First-principles data

Crystal & Symmetry & Case & Method & Remark & Result \\
\hline
barium rhodium boride (BaRhB) & P4/nmm & - & hybrid DFT (HSE06) & - & density of states within about 0.2 eV of the Fermi energy 0.290 states/eV per atom \\
hafnium osmium phosphide (HfOsP) & P31m & neutral antisite osmium on the hafnium sublattice (Os(Hf)), 27-site supercell & MS2 & - & density of states within about 0.4 eV of the Fermi energy 0.413 states/eV per atom \\
Sc4C2F & R-3m & - & DFT (r2SCAN) & - & lowest zone-center optical phonon frequency (negative if imaginary) 51.08 cm-1 \\
Co2PdNi2 & I4/mmm & - & DFT (r2SCAN) & - & mean atomic volume 12 Å³ per atom \\
barium nickel oxide (Ba6Ni5O15) & R32 & neutral vacant barium site (Va(Ba)) (8-fold site), 26-site supercell & GW (G0W0@HSE06) & - & calculated largest energy gap near the Fermi level 2.402 eV; calculated energy of the lowest unoccupied state relative to the highest occupied state 2.402 eV \\
Mg3Pr & Fm-3m & - & PBEsol+SOC & - & net magnetization 0.6 Bohr magnetons per atom \\
GaSO3H & P-1 & - & DFT (r2SCAN) & - & ρ 3.151 g cm⁻³; mean nearest-neighbour distance 1.533 angstrom; lattice parameter a 5.201 angstrom; unit-cell parameter b 5.381 angstrom; c 6.272 angstrom; average nearest-neighbor distance around Ga (CN = 6) 2.113 angstrom \\
KAcSeTe & R3m & chlorine-on-selenium substitution (Cl(Se)), 1 of 7 replaced & HSE06+SOC & - & calculated largest energy gap near the Fermi level 2.184 eV; net spin magnetization integrated over the cell 0.929 Bohr magnetons; largest on-site spin moment 0.055 Bohr magnetons; largest absolute orbital contribution to an atom's magnetic moment 0.046 Bohr magnetons \\
4H-Ag & - & substitutional scandium (Sc(Ag)) (site 2 of 2), 1 of 36 replaced & DFT (PBEsol) & doubtful: the k-mesh, or the interpolation on it, may be too coarse & density of states within about 0.4 eV of the Fermi energy 0.304 states/eV per atom \\
yttrium silver selenide (Y5AgSe4) & C2/m & - & PET-MAD-S 1.6 (machine-learned potential) & - & E_form -1.7 eV atom⁻¹ \\
beryllium mercury zinc sulfide (Be2HgZn3S6) & C2 & (1 0 0) facet, 16.7 Å thin film & sX-LDA & - & ionization potential 6.7 eV \\
strontium calcium indium arsenide (Sr2CaIn2As4) & C2/m & (0 1 0) facet, 8.5 Å thin film & HISS & - & ionization potential 3.9 eV \\
CdZn4SSe4(1 0 0) & I-4m2 & 8.0 Å thin film & DFT (PBEsol) & - & calculated minimum direct band gap 1.662 eV \\
Sr2Pt4Zn3Al & P-4m2 & Cu substituting for Pt (site 2 of 3), 25% Cu & DFT (PBEsol) & - & density of states within about 0.4 eV of the Fermi energy 0.416 states/eV per atom \\
ScBN2(11-20) & P3m1 & 4.6 Å thin film & hybrid DFT (HSE06) & - & mean nearest-neighbour distance 1.624 angstrom; film thickness (nucleus to nucleus) 3.503 angstrom; shortest interatomic distance 1.467 angstrom \\
MgTlO6I & P312 & (11-20) surface, 5.2 Å film & DFT (r2SCAN) & - & calculated band gap 2.0 eV \\